DFT results

When monoclinic Hf2ZrTiPt4S16 (space group No. 12) is calculated with HSE06+D3 (remark: doubtful: the cell and its end members may not have kept one structure), the energy of mixing from HfZrPt2S8 and HfTiPt2S8 in the P2/m structure is -0.347 meV/atom.